Calculated properties

1. Sc4CoPd3 [Im-3m]: r²SCAN net moment 0.13 μB per atom
2. Al₂Ag₁₀La [Fmmm, no. 69]: r²SCAN net moment 0.00 μB per atom
3. vanadium(IV) telluride (VTe₂) [P6̄m2, no. 187]: r²SCAN+rVV10 (remark: the magnetic order is undecided) net moment 0.00 μB per atom
4. PtPb₂O₄ [P4₂/mbc, no. 135]: HSE net moment 0.00 μB per atom
5. lithium trichlorostannate (LiSnCl₃) [R3c, no. 161]: HSE net moment 0.00 μB per atom
6. monoclinic diarsenic triselenide [P2₁/c, no. 14]: r²SCAN+rVV10 net moment 0.00 μB per atom
7. Al₁₀Rh₂Nd [Cmcm, no. 63]: r²SCAN (remark: 4f moments left out) net moment 0.00 μB per atom
8. Al₅CuPdBa [Imm2, no. 44]: r²SCAN net moment 0.00 μB per atom
9. γ-gallium monoselenide: HSE06+D3 net moment 0.00 μB per atom
10. V₃Pb₂O₉ [Cc, no. 9]: r²SCAN+U net moment 0.00 μB per atom
11. MgSb₄O₉ [P2/c, no. 13]: HSE net moment 0.00 μB per atom
12. Ga₂Ti₆C [P4/mmm, no. 123]: r²SCAN net moment 0.00 μB per atom
13. Pd₂ScCa [P4/mmm, no. 123]: r²SCAN net moment 0.00 μB per atom
14. SnV2O6 [P-31m]: r²SCAN net moment 0.22 μB per atom
15. OsNa₂O₄ [P6̄2m, no. 189]: r²SCANh net moment 0.00 μB per atom
16. ordered Mg₀.₅Cd₀.₅GeP₂ [I4̄, no. 82]: r²SCANh net moment 0.00 μB per atom